At the r2SCAN meta-GGA level, the La2Rh2Au (100) surface (space group #127) (3.7 Å thick film) shows a workfunction of 2.69 eV.
At the PET-OMAD-S (machine-learned potential) level, a neutral In vacancy in PdAuAgIn (space group P42/mmc) (32-atom cell, from the pure elements) shows a formation energy E_f of 1.63 eV.